Simulation summary

At the r2SCAN on HSE06 geometries level, the zinc-zirconium pair (Zn(Al)–Zr(Al)) in aluminium nitride (charge -1, spin 1/2, about Cs symmetry, nucleus: Al with 4 N at 1.86 to 1.91 Å, 3.32 Å from the atom with the most spin, mean of 2 alike) shows a quadrupole coupling eQVzz/h of ²⁷Al of -3.29 MHz and a net spin on the atom (in its Voronoi cell) of 0.011 electrons.